First-principles data

zinc atom replacing iridium at the Σ3 [1-10](112) symmetric tilt grain boundary in IrAl of CsCl type, solute concentration at the boundary of 1 atom/0.88 nm² by DFT (r2SCAN) (remark: not checked against measurements) -> segregation energy from a substitutional site in bulk IrAl (negative if bound) (most stable site) -0.87 eV